AlNi4Pt3 (#25) | AM05 (remark: doubtful: it includes the strain energy of another functional's geometry) | formation energy from the elements: -0.26 eV atom⁻¹
ReAu3Cu (C2/c) | r2SCAN meta-GGA (remark: doubtful) | formation energy from the elements: 0.45 eV atom⁻¹